DFT results

At the GGA-PBEsol level, Lu2Sc2Cu4O4SeS3 in I4mm shows a hole effective mass m_h* harmonically averaged over directions of 0.641 m_e.
At the GGA-PBEsol level, P on the Sb site in PdCa6Sb2 in P-62m (1 in 6) shows an average DOS within approximately ±0.4 eV of the Fermi level of 0.590 states/eV per atom.
At the r²SCAN level, the neutral Te vacancy (next to 4 Ag and 2 Bi) in BiAg3Te4 in C2/m (24-atom cell, from the pure elements) shows a ΔE_f of 0.95 eV.
At the r²SCAN level, CuCo3Sc4 in P4/mmm shows an average DOS within approximately ±0.4 eV of the Fermi level of 0.480 states/eV per atom, a DOS spin polarization near E_F of 8.06 % and a maximum site-projected spin moment of 1.055 Bohr magnetons.
At the GGA-PBEsol level, RhCu3Pd2 in P4/mmm shows an average volume per atom of 12.9 Å3/atom.
According to r²SCAN, In3Sc10Te3 in P-62m has an average DOS within approximately ±0.4 eV of the Fermi level of 0.772 states/eV per atom.
At the r²SCAN level, P on the N site (site 1 of 3) in TiMg2SiN4 in Pmn2_1 (1 in 16) shows a substitution energy E_sub of 3.45 eV.
At the HSE level, Al7As5Sb2 in Cm shows a calculated widest gap in the density of states around E_F of 1.234 eV and a calculated highest occupied to lowest unoccupied eigenvalue gap of 1.234 eV.
At the r²SCAN level, Gd6AsO8 in P3 (middle pair) (remark: doubtful: the cells may differ in a second way, such as a distortion that only some of them made, so their differences needn't come from the stated change) shows a pair interaction energy (negative = attractive) of -3.741 eV.
At the r²SCAN level, the (110) surface plane of InRh3Mg2 in P4/mmm (4.4 Å film) shows a surface energy of 1.60 J/m2.
According to HSE03+SOC, the (11-20) surface plane of ZnCd2S2Te in P3m1 (4.1 Å film) has a VBM depth below vacuum of 6.20 eV.
At the LDA level, the neutral Hf vacancy (next to 2 C and 4 N) in TaHf3C2N2 in Cmmm (32-atom cell) shows an average DOS within approximately ±0.4 eV of the Fermi level of 0.231 states/eV per atom.